the reaction Co(CH2CHCH2)(CO)3* → Co(CO)3* + CH2CHCH2* on Co/Si-terminated CoSi(100) | rev-vdW-DF2 (remark: this method puts whole depositions too far uphill) | reaction energy (each species adsorbed separately) -1.66 eV
amorphous Al2O3 with 7.2 OH/nm², reaction O-H* + CoCp(CO)2 → O-Co(CO)2* + CpH (CoCp(CO)2 = dicarbonyl(cyclopentadienyl)cobalt), in-plane cell area 1.11 nm² | optB88-vdW//r²SCAN+rVV10 (remark: r2SCAN+rVV10 missed its lab check on barriers; one patch of a glass that a learned potential made; the slab has a lower form) | transition-state energy (relative to the separated reactants) 0.34 eV
reaction Rh(cod)(Cp)* → Rh(cyclo[CCHCHCHCH])(cod)* + H* on Rh(211), cod: 1,5-cyclooctadiene | rev-vdW-DF2 (remark: this method puts whole depositions too far uphill) | reaction energy (each species adsorbed separately) -1.13 eV
amorphous In-Zn-O with In:Zn = 2:1, O atom (bonded to 3 In and 1 Zn; 3.26 Å from the defect) at an O vacancy (charge +2; the missing O was bonded to 3 In; nearest metals In at 2.2 Å, In at 2.4 Å, In at 2.6 Å, In at 3.2 Å and Zn at 3.3 Å) | LAK on r²SCAN geometries (remark: such values missed their lab check; a learned potential made the glass; the sign means little, as η is near 1) | quadrupole coupling C_Q of ¹⁷O -1.59 MHz
monoclinic (P21/c) Hf0.5Zr0.5O2 with Sc on 12.5% of the cation sites and compensating vacancies on 3.12% of the O sites, clamped to the polar phase's (001) plane at 0% biaxial strain, in its own lowest orientation, one quasi-random Hf14Zr14Sc4O62 cell | r²SCAN+rVV10 | mean Bader charge of Sc 2.11 e | mean Bader charge of Hf 2.71 e | mean Bader charge of Zr 2.67 e | mean Bader charge of O -1.35 e
isolated system of one neutral carbon atom and one neutral niobium atom, lowest-energy state found, separate α and β spatial orbitals | scalar-relativistic r²SCAN | expectation value of S² (0.4 Å apart) 3.76 | expectation value of S² (0.45 Å apart) 3.76 | expectation value of S² (0.5 Å apart) 3.75 | expectation value of S² (0.6 Å apart) 3.75 | expectation value of S² (0.7 Å apart) 3.75 | expectation value of S² (0.8 Å apart) 3.76
wurtzite GaN with Mg on 8.33% of the cation sites and O on 8.33% of the anion sites, zero external stress, random alloy modelled by one Ga44Mg4N44O4 SQS, no domain walls | r²SCAN+rVV10 (remark: not checked against measurements) | elastic constant C11 341 GPa | elastic constant C12 133 GPa | elastic constant C13 99 GPa | elastic constant C33 368 GPa | elastic constant C44 90 GPa
4-layer stack of H-MoTe2 in AbA BcB CaC AbA stacking, sites labeled bottom to top, uppercase for anions, carriers induced equally by top and bottom gates, Fermi-Dirac occupations at 300 K, frozen geometry | DFT (LDA) (remark: not checked against measurements) | share of the carriers on layer 3 from the bottom with 1×10¹³ electrons per cm² 0.21 | share of the carriers on layer 4 from the bottom with 1×10¹³ electrons per cm² 0.06 | share of the carriers on layer 1 from the bottom with 3×10¹³ electrons per cm² 0.33 | share of the carriers on layer 2 from the bottom with 3×10¹³ electrons per cm² 0.34 | share of the carriers on layer 3 from the bottom with 3×10¹³ electrons per cm² 0.23 | share of the carriers on layer 4 from the bottom with 3×10¹³ electrons per cm² 0.10
the gas-phase dissociative electron attachment e⁻ + IrF2(NH2) → IrF2⁻ + NH2 | CCSD(T)//ωB97X-D3(BJ) (remark: not checked against measurements) | thermochemical threshold energy at 0 K -0.08 eV
pristine Ir(111), surface Ir atom (bonded to 9 Ir, and to O of the adsorbate; 0.1 Å above the adsorbate-free surface's top heavy atom; one of 3 alike) beside adsorbed atomic O, adsorbed at an areal density of 0.98/nm² | r²SCAN ΔSCF on r²SCAN+rVV10 geometries | core-level Ir 4f7/2 binding energy (from the Fermi level, calibrated to one measured line) 60.60 eV | core-level Ir 4f7/2 binding-energy shift (relative to the substrate's own line) -0.21 eV | initial-state part of the Ir 4f7/2 shift (relative to the substrate's own line) -0.23 eV | final-state (screening) part of the Ir 4f7/2 shift (relative to the substrate's own line) 0.02 eV
4H-carborundum, C-on-Si antisite complexed with P on the Si site, 4H polytype, charge +1, C1 symmetry, local vibrational mode: the 6th highest of 7, mostly of atoms other than the defect's C and P, in a phonon gap | DFT-r2SCAN | share of the mode's kinetic energy (on a C 1.68 Å from the defect's C, the higher in share of 2 such) 0.35 | share of the mode's kinetic energy (on a C 1.72 Å from the defect's C) 0.10 | share of the mode's kinetic energy (on a C 1.68 Å from the defect's C, the lower in share of 2 such) 0.08 | share of the mode's kinetic energy (on the defect's C) 0.08 | share of the mode's kinetic energy (on a C 1.67 Å from the defect's C) 0.06 | share of the mode's kinetic energy (on a C 1.84 Å from the defect's P) 0.06
the reaction MoO(NH2)* → MoO* + NH2* on Mo/N-terminated β-Mo2N(001) | RPBE//rev-vdW-DF2 | activation barrier from the adsorbed reactant 1.35 eV
one Sn atom on free-standing monolayer h-BN with a six-atom hole (one ring) whose 6 rim atoms each carry one H | HSE06+rVV10 on r²SCAN+rVV10 geometries (remark: the same calculation in r2SCAN+rVV10 missed its lab check) | binding energy (at its deepest site, against the free atom, positive if bound) 0.64 eV | energy relative to the free atom (at the transition state for passing through) 0.49 eV | energy relative to an adatom on the pristine sheet (at its deepest site) -0.11 eV | energy relative to an adatom on the pristine sheet (at the transition state for passing through) 1.02 eV
gaseous TiF2⁺, doublet, cation of: titanium difluoride | ωB97X-D3(BJ) | Hirshfeld charge on the Ti atom 1.32 e | Hirshfeld charge on each F atom -0.16 e | Hirshfeld spin population on the Ti atom 1.00 | Hirshfeld spin population on each F atom 0.00
Heusler LiRhGa2, single-crystalline, specularity parameter p = 0, average over crystal orientations | PBEsol + a Boltzmann size-effect model (remark: not checked against measurements; its bulk resistivity comes from a calculation that missed its lab check) | thin-film resistivity at 295 K (5 nm thick) 23.7 μΩ cm | thin-film resistivity at 295 K (10 nm thick) 19.7 μΩ cm | thin-film resistivity at 295 K (20 nm thick) 17.8 μΩ cm | thin-film resistivity at 295 K (50 nm thick) 16.7 μΩ cm
gas-phase dissociation SiBr(NMe2) → Si(NMe2) + Br | ωB97M-V//ωB97X-D3(BJ) (remark: not checked against measurements) | bond dissociation energy at 0 K 3.83 eV
(Ca, Si) co-doped layered hexagonal AlN with 8.33% Ca and 8.33% Si on the cation sites, layers held flat, relaxed lattice parameters and positions (zero stress), one Al40Ca4Si4N48 SQS, no configurational averaging | DFT-PBEsol (remark: not checked against measurements) | energy relative to the wurtzite phase 199.2 meV per formula unit
amorphous InGaZnO4 cooled from the melt at 3 K/ps, O atom (bonded to 2 In, 1 Ga and 1 Zn; to 2 In and 2 Zn without the defect; 2.67 Å from the defect) at interstitial H (charge -1; as H on metal; nearest metals In at 1.9 Å, Zn at 1.9 Å, Zn at 2.5 Å, In at 3.2 Å and In at 3.3 Å) | DFT-r2SCAN (remark: such values missed their lab check; a learned potential made the glass; usually not the lowest form at this charge; includes a lasting rearrangement of the glass; the sign means little, as η is near 1) | quadrupole coupling C_Q of ¹⁷O -1.17 MHz | field-gradient asymmetry η 0.95
amorphous multicomponent oxide with In, Ga and Zn cations in a mole ratio of 3:1:2, In atom (neighbours O at 2.05, 2.06, 2.10 and 2.15 Å; nearest metal Zn at 3.22 Å; 5.03 Å from the defect) at an O vacancy (charge +1; the missing O was bonded to 2 In and 1 Ga; nearest metals In at 1.9 Å, In at 2.1 Å, Ga at 2.3 Å, In at 3.3 Å and In at 3.7 Å) | DFT-r2SCAN (remark: a learned potential made the glass; it may ionize in a larger cell; this form is never the stable one in HSE06) | net s spin on the atom (in its PAW sphere) 0.002 electrons | net p spin on the atom (in its PAW sphere) 0.001 electrons | net d spin on the atom (in its PAW sphere) 0.000 electrons
coherently strained Os on Ru(0001) | r²SCAN+rVV10 (remark: this method missed its lab check on wetting) | energy per atom to add monolayer 1 from the unstrained bulk metal (negative if it wets) 0.14 eV | energy per atom to add monolayer 2 from the unstrained bulk metal -0.01 eV | energy per atom to add monolayer 3 from the unstrained bulk metal 0.03 eV | change in surface energy from the first monolayer, against the bulk metal 0.36 J/m² | binding energy per atom of the first monolayer against free atoms (positive if bound) 8.42 eV | energy per atom to bury the first monolayer under the substrate's top layer -0.16 eV
normal spinel magnesium aluminium oxide, Na on the Al site | r²SCAN with HSE06 band edges (remark: a further charge may be stable) | highest stable charge 0.00 e | lowest stable charge -2 e
unsupported 5-cation-layer (011) slab cleaved from ferroelectric o-ZrO2 (Pca21), polar axis [001], no adsorbates | r²SCAN on r²SCAN+rVV10 geometries (remark: not checked against measurements; includes the effect of the field from its faces' net charge; it may have no barrier to the lower form; only metastable) | excess energy per surface area (mean of both faces, relative to the crystal) 1.704 J/m² | energy relative to the bulk monoclinic (P21/c) phase 854.8 meV per cation
α-cristobalite SiO2(101) with 4.9 Q3 silanols (single Si-OH) per nm², reaction O-H* + SiH2I2 → O-SiH2I* + HI (first ligand exchange), in-plane supercell area 1.63 nm² | transition-state theory on rev-vdW-DF2//r²SCAN+rVV10 (remark: r2SCAN+rVV10 missed its lab check on barriers) | log10 of the rate of crossing the barrier in s⁻¹ (from the gas at 1 Torr, per free site, 100 °C) -4.5 | log10 of the rate of crossing the barrier in s⁻¹ (from the gas at 1 Torr, per free site, 200 °C) -3.6 | log10 of the rate of crossing the barrier in s⁻¹ (from the gas at 1 Torr, per free site, 300 °C) -3.0 | log10 of the rate of crossing the barrier in s⁻¹ (from the gas at 1 Torr, per free site, 400 °C) -2.6 | log10 of the rate constant of crossing the barrier in s⁻¹ (from the adsorbed state, 100 °C) 2.6 | log10 of the rate constant of crossing the barrier in s⁻¹ (from the adsorbed state, 200 °C) 4.5
inward B diffusion at Cu(111), B coverage 2.0 atoms/nm², from the most stable surface site to the most stable subsurface site up to 2.15 Å deep | rev-vdW-DF2 (remark: not checked against measurements) | overall barrier (without zero-point energy) 0.30 eV | zero-point correction to the barrier -0.01 eV | rate prefactor (300 °C) 7.1e+12 s⁻¹